{"formula": "Cu2In2O5", "sg": "P21212", "case": "start: r²SCAN", "xc": "spin-polarised G0W0@r²SCAN (with r²SCAN+U's spin-orbit coupling added)", "r2SCAN+G0W0 band gap with SOC [eV]": 1.97, "energy separation between spin-up and spin-down conduction band minima from single-shot GW on r2SCAN with SOC [eV]": 0.00, "energy of the lowest unoccupied d level above the conduction band minimum (G0W0 on r2SCAN, with SOC) [eV]": 0.69}
{"formula": "NiPdO3", "sg": "No. 148", "case": "start: r²SCAN", "xc": "spin-polarised G0W0@r²SCAN (with r²SCAN+U's spin-orbit coupling added)", "r2SCAN+G0W0 band gap with SOC [eV]": 1.99, "energy separation between spin-up and spin-down conduction band minima from single-shot GW on r2SCAN with SOC [eV]": 0.00, "energy of the lowest unoccupied d level above the conduction band minimum (G0W0 on r2SCAN, with SOC) [eV]": 0.00}